{"compound": "Si", "space_group": "Fd-3m", "system": "Cd on Si's site at the Lomer edge dislocation, Burgers vector 1/2⟨110⟩, line along ⟨110⟩, glide plane (001), core structure: 5/7 ring, one defect per 15.4 Å of line", "method": "DFT-r2SCAN", "remark": "the crystal between the cell's cores is strongly sheared", "shortest interatomic distance to Cd at the core in charge state -1 [Å]": 2.63, "q_Löwdin(Cd) at the dislocation core, defect charge q = -1 [e]": 1.21, "Hirshfeld-projected atomic moment of cadmium at the dislocation core for defect charge -1 [μ_B]": 0.13, "distance from the dislocation core center to the most stable site, q = -1 [Å]": 2.9, "ΔV/V (Voronoi) of its most favorable site in the clean core (q = -1) [%]": 20.7}